Simulation summary

Cl2 on clean Ti(0001) (coverage 0.84 per nm², reacted: split into 2 × Cl (on Ti), 1 Cl-Cl bond opened) was studied in rev-vdW-DF2 (remark: the same calculation in r2SCAN+rVV10 missed its lab check; the program warned about an electronic state), where its reactive adsorption energy from the gas (negative if exothermic) equals -7.47 eV. An O atom (bonded to 3 In and 1 Zn; 3.42 Å from the defect) at interstitial H (charge +1; as a hydroxyl; nearest metals Zn at 2.4 Å, Zn at 2.6 Å, In at 2.6 Å, In at 2.8 Å and In at 3.0 Å) in amorphous In-Zn oxide (In:Zn = 1:1) was studied in HSE06 on r²SCAN geometries (remark: such values missed their lab check; a learned potential made the glass; the sign means little, as η is near 1), where its ¹⁷O NMR quadrupolar coupling parameter C_Q equals -2.28 MHz. Within harmonic transition-state theory on optB88-vdW//rev-vdW-DF2, the fragmentation of adsorbed SiI3CH3 into CH3 and SiI3 adspecies on Si-terminated t-MoSi2(112) (remark: the same calculation in rev-vdW-DF2 missed its lab check on barriers; the surface itself rearranges; only an estimate, as no saddle converged; further bonds break past the saddle) is found to have a log10 of the rate constant of the forward reaction in s⁻¹ at 200 °C of 9.7, a log10 of the rate constant of the forward reaction in s⁻¹ at 300 °C of 10.3, a log10 of the rate constant of the forward reaction in s⁻¹ at 400 °C of 10.7, a 300 °C reverse rate constant per site at unit coverages, log10(k/s⁻¹) of -0.8 and a log10 of the reaction probability per incident gas molecule at 300 °C of -0.2. Within RPBE//rev-vdW-DF2, Al–Cl bond scission of AlCl* to Al* + Cl* over Ru(0001) (remark: this method puts whole depositions too far uphill) is found to have a ΔE_rxn (species adsorbed separately) of 0.59 eV. Within LAK on r²SCAN geometries, an O atom (bonded to 2 Ga and 2 Zn at 1.90 to 2.12 Å) in amorphous gallium zinc oxide with an atomic Ga:Zn ratio of 2:1 (defect-free, quenched sample 1) (remark: such values missed their lab check; a learned potential made the glass) is found to have a ¹⁷O NMR quadrupolar coupling parameter C_Q of -2.12 MHz. gaseous [GaCl2(NEt2)]2 was studied in PBE0-D3(BJ), where its R(Ga-Cl), central atom-ligand equals 2.147 angstrom, its R(Ga-N), central atom-ligand equals 1.994 angstrom, its intrinsic atomic orbital charge on the central Ga equals 0.79 e, its Bader charge of the central Ga atom equals 1.66 e and its M···M distance (M = central atom) equals 2.820 angstrom. An In atom (bonded to 6 O; to 5 O without the defect; 3.66 Å from the defect) at interstitial H (charge -1; as a hydroxyl; nearest metals Zn at 2.5 Å, Zn at 2.6 Å, Ga at 2.7 Å, Zn at 2.8 Å and Ga at 3.2 Å) in InGaZnO4 (amorphous, quench rate = 3 K/ps) was studied in r2SCAN (remark: not checked against measurements; a learned potential made the glass; metals trap two of the electrons, and in HSE06 such forms are almost never as stable as charge +1; includes a lasting rearrangement of the glass; without the cell's charged background, about 0.2 eV higher per unit of positive charge; with the core hole its sign may differ), where its initial-state In 1s core-level shift (CLS) from the mean In binding energy in the defect-free film equals 0.21 eV and its initial-state chemical shift of the In 1s XPS binding energy from the same atom's defect-free value equals -0.22 eV. Within LDA, wurtzite GaN with Sr on 12.5% of the cation sites and Ge on 12.5% of the cation sites (stress-free, one quasi-random Ga36Sr6Ge6N48 cell) (remark: not checked against measurements) is found to have an electromechanical coupling factor kt² of 1.9 %. the gas-phase reaction PdCp(allyl) + H2 → PdCpH + propene was studied in transition-state theory on CCSD(T)//PBE0-D3(BJ) (remark: not checked against measurements; the saddle lies below the separated products; oxidative addition wasn't searched), where its log10 of the pseudo-first-order rate constant in s⁻¹ at 100 Pa of co-reactant and 200 °C equals -10.3, its log10 of the pseudo-first-order rate constant in s⁻¹ at 100 Pa of co-reactant and 300 °C equals -7.8 and its log10 of the pseudo-first-order rate constant in s⁻¹ at 100 Pa of co-reactant and 400 °C equals -5.9. Within LAK + Boltzmann transport with a constant mean free path, monoclinic Bi2Pd5 (No. 12) (r2SCAN structure, axes b < c < a) (remark: not checked against measurements) is found to have a [ρ(B) − ρ(0)]/ρ(0) (orbital, B ⊥ J, mean of three axes, Bλ = 100 T nm) of 3.8 %, a [ρ(B) − ρ(0)]/ρ(0) (orbital, B ⊥ J, mean of three axes, Bλ = 1000 T nm) of 75 %, a longitudinal orbital magnetoresistance Δρ/ρ at Bℓ = 100 T nm, averaged over three axes of 2.2 % and a longitudinal orbital magnetoresistance Δρ/ρ at Bℓ = 1000 T nm, averaged over three axes of 33 %. An O atom (neighbours Zn at 2.00 Å (which has 4 O), In at 2.08 Å (5 O), Zn at 2.10 Å (4 O), In at 2.13 Å (6 O); 3.52 Å from the defect) at interstitial H (charge -1; as H on metal; nearest metals Zn at 1.7 Å, In at 2.0 Å, In at 2.6 Å, Zn at 3.0 Å and Ga at 3.1 Å) in amorphous In-Ga-Zn oxide (In:Ga:Zn = 5:1:6) was studied in r²SCAN ΔSCF (remark: not checked against measurements; a learned potential made the glass; usually not the lowest form at this charge; without the cell's charged background, about 0.2 eV higher per unit of positive charge), where its oxygen 1s core-level binding energy minus its mean value in the film without defects equals 0.26 eV. Within B2GP-PLYP-D3(BJ)//ωB97X-D3(BJ), the gas-phase dissociative electron attachment e⁻ + GaH2Ph → GaH2⁻ + Ph (remark: not checked against measurements) is found to have a thermochemical threshold at 0 K of 2.74 eV. The reaction O-H* + GaMe3 → O-GaMe2* + CH4 (first ligand exchange) on hydroxylated rutile SnO2(110) at terminal and bridging OH coverages of 4.7 and 4.7 per nm² (1.29 nm² cell) was studied in rev-vdW-DF2//r²SCAN+rVV10 (remark: not checked against measurements; sensitive to the slab's thickness), where its ΔE_ads before reaction (negative if bound) equals -0.65 eV, its E(separated products) − E(separated reactants) equals -1.81 eV, its reaction energy from separated reactants to adsorbed products, before desorption equals -1.98 eV and its desorption energy of the gas-phase product equals 0.17 eV. Within HSE06 on r²SCAN+rVV10 geometries, monoclinic (P21/c) ZrO2 with Gd on 6.25% of the cation sites and compensating vacancies on 1.56% of the O sites (clamped to the polar phase's (111) plane at +3% biaxial strain, in its own lowest orientation, one quasi-random Zr30Gd2O63 cell) (remark: not checked against measurements; 4f levels left out) is found to have a calculated E_g (counting any defect levels) of 5.24 eV. HCl on wurtzite ZnO(0001) fluorinated with 5.6 nm⁻² bridging F (coverage 0.92 per nm², reacted: split into Cl (on Zn) and H (on O), 1 Cl-H bond opened) was studied in r²SCAN+rVV10 (remark: the slab has an unscreened polarization field), where its shortest bond from adsorbate Cl to surface Zn equals 2.33 angstrom and its shortest bond from adsorbate H to surface O equals 0.97 angstrom. Within scalar-relativistic CCSD(T), the Mn–Ba pair (neutral atoms, isolated) (lowest electronic state found, relative to the separate atoms) (remark: not checked against measurements) is found to have a potential energy of interaction with the atoms 0.9 Å apart of 251.9 eV, a potential energy of interaction with the atoms 1 Å apart of 156.0 eV, a potential energy of interaction with the atoms 1.1 Å apart of 99.46 eV, a potential energy of interaction with the atoms 1.2 Å apart of 65.04 eV, a potential energy of interaction with the atoms 1.3 Å apart of 42.24 eV and a potential energy of interaction with the atoms 1.4 Å apart of 27.63 eV. Within RPBE on r²SCAN+rVV10 geometries, isolated Sn atom on suspended pristine graphene (remark: not checked against measurements) is found to have a through-plane migration barrier across the sheet from the landing site of 10.35 eV. Within r²SCAN+rVV10, SiCl4 on clean Rh(111) (coverage 1.01 per nm², reacted: split into SiCl3 (on Rh) and Cl (on Rh), 1 Si-Cl bond opened) (remark: this method missed its lab check; other products may be lower) is found to have a reactive adsorption energy from the gas (negative if exothermic) of -2.81 eV. Within r²SCAN+rVV10, P42/nmc tetragonal Hf0.5Zr0.5O2, Ga on 6.25% of cation sites, compensating O vacancies on 1.56% of O sites (stress-free, one quasi-random Hf15Zr15Ga2O63 cell) (remark: not checked against measurements) is found to have a K_VRH of 161 GPa and a G_VRH of 52 GPa. Within rev-vdW-DF2, decomposition of surface-bound SiH3N(CH3)2 to SiH2N(CH3)2* and H* on Ru/Si-terminated CsCl-type RuSi (110) (remark: this method missed its lab check; the saddle has no imaginary mode on a rigid slab; it probably has a faster way to split) is found to have a forward activation barrier from the adsorbed reactant of 0.13 eV and a transition-state energy referenced to the vapour-phase reactant of -1.97 eV. Within PBEsol, randomly placed interstitial H atoms in CoSi (P213) (12.0 per 100 lattice sites) is found to have a shortest H–H distance of 2.85 angstrom, a shortest H–Co distance of 1.63 angstrom, a shortest H–Si distance of 2.01 angstrom, a shortest Co–Co distance of 2.69 angstrom, a shortest Co–Si distance of 2.27 angstrom and a shortest Si–Si distance of 2.59 angstrom. polar orthorhombic (Pca21) ZrO2 with Al on 3.12% of the cation sites, Y on 3.12% of the cation sites and compensating vacancies on 1.56% of the O sites (stress-free, one quasi-random Zr30AlYO63 cell) was studied in r²SCAN+rVV10 (remark: not checked against measurements), where its K_VRH equals 200 GPa and its G_VRH equals 98 GPa. Within PBE0-D3(BJ)/SMD//B3LYP-D4, Ti–O bond cleavage in Ti(OH)3-OTi(OH)3 (a cluster model of TiO2) by H3PO4 in aqueous solution (3 further explicit waters, etchant at 1 mol/L, a path on which the metal first binds the new group) (remark: this method missed its lab check; rough, as its top isn't a saddle; B3LYP-D4 and ωB97M-V disagree, so the saddle may be misplaced; the metal has fewer neighbors than in many solids, so may react far more easily than its film; the metal may hold too few waters; ωB97M-V's barriers on metals are below measured ones; forms with a further bridge, which can be much lower, were left out) is found to have a maximum Gibbs energy rise from the reactants or any minimum to a later transition state at 25 °C of 36.5 kJ/mol and a log10 of the Eyring rate constant per bond (s⁻¹) at 25 °C and 1 M etchant of 6.4. The reaction Al* + 3 F* + 3 SiCl4(g) → Al vacancy + AlCl3(g) + 3 SiFCl3(g) at a top Al atom (originally bonded to 4 F and 2 O) on amorphous-state AlOF (in a rebuilt form of the surface, 1.39 nm² cell) was studied in RPBE//r²SCAN+rVV10 (remark: r2SCAN+rVV10 missed its lab check on which materials etch; one site of one small amorphous model), where its overall reaction energy, normalized per atom removed equals 2.27 eV. electron-impact ion-pair formation from gas-phase ZrOCl giving ZrCl⁺ and O⁻ was studied in B2GP-PLYP-D3(BJ)//ωB97X-D3(BJ) (remark: not checked against measurements), where its thermochemical threshold at 0 K equals 13.16 eV. Ru6/Ag(111) (lowest heaped or upright form) was studied in r²SCAN+rVV10, where its min. d(Ru–Ru), intracluster equals 2.24 angstrom, its nearest-neighbour distance to surface Ag equals 2.70 angstrom, its Σq_Bader over the cluster atoms equals 0.33 e, its net Hirshfeld spin moment of the cluster equals 2.4 Bohr magnetons and its cluster/support interaction energy with the isolated cluster kept at its adsorbed geometry (positive for attraction) equals 7.54 eV. Within B3LYP-D4/C-PCM, the third transition state in the aqueous cleavage of the Si-O bond of Si(OH)3-OSi(OH)3 (a cluster model of SiO2) by acetic acid (3 further explicit waters, etchant at 1 mol/L, associative path; at this point: Si-O breaks) is found to have a length of the Si–O bond to the leaving group of 2.264 angstrom and a modulus of the imaginary frequency ω_i of 127 cm^-1. Within HSE06 on r²SCAN geometries, the recoil ejection of OH from the surface of α-cristobalite SiO2(101) with 4.9 single silanols per nm² (kick along the outward normal to the group OH as a whole, which has 1 O-Si bond to the surface and whose O lies 0.18 Å below the highest atom, 1.63 nm² cell at 0 K) (remark: not checked against measurements) is found to have a single-point removal energy of neutral OH with no geometry optimization of 6.10 eV. CaSi2 (R-3m) (0.2 at.% excess Si) was studied in RPBE + transition-state theory with r²SCAN vibrations (remark: the same calculation in r2SCAN missed its lab check on diffusion in compounds; a lower path may exist), where its activation energy for net-transport (non-tracer) diffusion of Si in the basal plane at 300 °C equals 1.46 eV, its log10 of the mass-transport (not tracer) diffusion coefficient of Si in cm²/s at 100 °C in the basal plane equals -19.3, its log10 of the mass-transport (not tracer) diffusion coefficient of Si in cm²/s at 300 °C in the basal plane equals -13.0 and its log10 of the mass-transport (not tracer) diffusion coefficient of Si in cm²/s at 400 °C in the basal plane equals -11.1. Within DD-r²SCAN, a tantalum substitutional on silicon (Ta_Si) in β-trisilicon tetranitride (net spin 1 μB at charge 0 and 0 μB at charge -1) (remark: the spin is unsure; a lower electronic state was found; such values missed their lab check) is found to have an emission bandwidth at 0 K for electron capture by a center of charge 0 of 0.51 eV and a free-to-bound emission linewidth at 0 K (hole capture in charge state -1) of 0.63 eV. Within B3LYP-D4/C-PCM, H2PO4⁻-mediated hydrolysis of the Si–O linkage in the SiO2 model compound Si(OSiH3)2F-OSiH3 under aqueous conditions (3 further explicit waters, etchant at 1 mol/L, associative path) (remark: this method missed its lab check) is found to have an increase in Gibbs energy at 25 °C across the pair of points setting the barrier in ωB97M-V of 53.4 kJ/mol. Within LDA, Zr-doped rutile TiO2 (1 Zr replacing Ti in 8 formula units) ((110) film clamped to the lattice of RuO2, space group C2, the ideal rutile cell's axes a ≤ b, single domain at 0 K and fixed strain) (remark: the same calculation in r2SCAN+rVV10 missed its lab check; functionals give different space groups; for one orientation of the dopants; the cell is polar, so this may be a frozen ferroelectric's response; undoped rutile TiO2 comes out much too soft) is found to have a directionally averaged static relative permittivity ε_r of 315, a static k value in the film thickness direction of 179, a static dielectric constant ε_0 in the a direction of 197, a total (electronic + ionic) dielectric constant along b of 197 and a static k value in the c direction of 550.